Calculated properties

According to GGA-PBEsol, tetragonal Mg$_{2}$Sc$_{3}$Ag (P4/mmm) has a bulk modulus B$_{0}$ of 60 GPa.

At the PET-OMat-S+D3(BJ) (machine-learned potential) level, tetragonal Ga$_{2}$GeTe (I-42d) shows a bulk modulus B$_{0}$ of 49 GPa.